Computed values

formula & system & theory & remark & harmonic frequency ω of the band's lowest-frequency mode [cm-1] & harmonic frequency ω of the band's highest-frequency mode [cm-1] & harmonic wavenumber for polarization perpendicular to the surface [cm-1] & harmonic frequency for in-plane polarization [cm-1] \\
\hline
α-cristobalite SiO$_2$(101) surface with 4.9 single silanol groups per nm² & band of the Si-O stretch of OH bonded to Si (mixed with the motion of the slab's own bonds; the higher in wavenumber of 2 such; 3 modes per cell) at the reacting site before the step O-Hf(C5H5)2Cl* + H2O → O-Hf(C5H5)2(OH)* + HCl (earlier: HfCp2Cl2 binds at O-H and loses Cl as HCl), 1.6 nm² supercell & r2SCAN+rVV10 & such values missed their lab check in r2SCAN+rVV10 & 943 & 975 & 948 & 958 \\